Computed values

Calculations on substitutional Se on the O site (next to 2 Al and 1 Ti) in beta-dialuminium titanium pentaoxide (1 out of 30) with HSE yield a substitution energy of 5.7 eV. With r²SCAN, we obtain for substitutional Cl on the C site (site 1 of 2) in Ti₈C₄N₃O (R-3m) (1 out of 8) a substitution energy of 3.2 eV. With r²SCAN, we obtain for substitutional Se on the As site in Ag₂ZnAsS₄ (I-4) (1 out of 4) (remark: doubtful: the cells may differ in a second way, such as a distortion that only some of them made, so their differences needn't come from the stated change) a substitution energy of 1.2 eV. Calculations on substitutional Sb on the S site in cesium bisulfide (I4/m) (1 out of 8) with r²SCAN yield a substitution energy of 3.0 eV. With HSE, we obtain for Au substituting for Zn (site 2 of 2) in Rh3Zn (R-3m) (1 in 9) (remark: doubtful: it includes the strain energy of another functional's geometry) a substitution energy of 1.8 eV. With r²SCAN, we obtain for substitutional Li on the Mg site in SrMg₂Rh₂ (I4/mmm) (1 out of 10) a substitution energy of 1.0 eV. Calculations on Pb substituting for Al (next to 6 Al, 3 Co, 2 Ni and 3 Ru) in RuCoNiAl3 (P3m1) (1 in 18) with r²SCAN (remark: doubtful: two programs disagree under PBEsol) yield a substitution energy of 4.0 eV. Calculations on Pb substituting for Au in BaAgAuS2 (C2/m) (1 in 6) with GGA-PBEsol yield a substitution energy of 0.8 eV. With HSE, we obtain for substitutional Ag on the Pt site in Sr₂CaPt₆PdB₂ (C2/m) (1 out of 18) (remark: doubtful: it includes the strain energy of another functional's geometry) a substitution energy of 1.7 eV. Calculations on Co substituting for Ca in Ca2Al2O5 (Ima2) (1 in 8) with HSE yield a substitution energy of 3.9 eV. With PET-OMAD-S (machine-learned potential), we obtain for substitutional S on the N site in In₂Ga₂NSb₃ (C2) (1 out of 4) a substitution energy of -1.1 eV. With r²SCAN, we obtain for substitutional Pb on the Bi site in Bi₂Pd (Pa-3) (1 out of 16) a substitution energy of 0.1 eV. With optB88-vdW, we obtain for Bi substituting for Se (next to 2 Pt and 1 Sn) in SnPtSe4 (C2/m) (1 in 24) a substitution energy of 0.9 eV. Calculations on substitutional Pt on the Al site in silver thioaluminate (P3m1) (1 out of 9) with MACE-MPA-0 (machine-learned potential) yield a substitution energy of 2.2 eV. With r²SCAN, we obtain for substitutional Al on the Si site (4-fold site) in a sheet of silicon sesquitelluride (1 out of 16) a substitution energy of -0.5 eV. With vdW-DF2, we obtain for substitutional Br on the Se site in HfSnS₃Se (P-1) (1 out of 4) (remark: doubtful: it includes the strain energy of another functional's geometry) a substitution energy of -0.1 eV. Calculations on Pt substituting for Ir in MoIr3 (P63/mmc) (1 in 18) with HSE yield a substitution energy of 0.5 eV. Calculations on Re substituting for Zr (3-fold site) in hexagonal ZrO (P-62m) (1 in 18) with GGA-PBEsol yield a substitution energy of 5.7 eV. With MACE-MPA-0 (machine-learned potential), we obtain for substitutional vanadium on the Mo site in TaWMo₂Se₈ (Imm2) (1 out of 4) (remark: doubtful: it includes the strain energy of another functional's geometry) a substitution energy of 0.2 eV. With rVV10, we obtain for substitutional Sb on the As site in InAsS₃ (Pnma) (1 out of 8) a substitution energy of -0.5 eV. With PET-OMat-S (machine-learned potential), we obtain for substitutional Zn on the Cu site in AgCu (R-3m) (1 out of 16) a substitution energy of -0.4 eV. Calculations on substitutional Y on the Ca site in CaPd₂Ga₃ (P6/mmm) (1 out of 6) with HSE yield a substitution energy of -0.8 eV. With r²SCAN, we obtain for Cs substituting for K in K2LiScCl6 (I4/m) (1 in 10) a substitution energy of -0.2 eV. Calculations on As substituting for Sn in RhSn2 (I4/mcm) (1 in 16) with r2SCAN+rVV10 yield a substitution energy of 0.5 eV.